First-principles data

| Compound | Case | Method | Remark | Number of free electrons per dopant |
|---|---|---|---|---|
| GaAs (F-43m) at a substitutional Sn doping level of 3.4×10²⁰ cm⁻³ (Ga-site dopant fraction x = 1.56%) | neutral dopants in a periodic supercell, undoped r2SCAN lattice parameters, without SOC | TASK on r2SCAN geometries | not checked against measurements | 1 |
| ZnO (space group P6_3mc) doped with 8.8×10²⁰ cm⁻³ of Ge replacing 2.08% of the Zn atoms | neutral dopants in a periodic supercell, undoped r2SCAN lattice parameters, without SOC | TASK on r2SCAN geometries | not checked against measurements | 2 |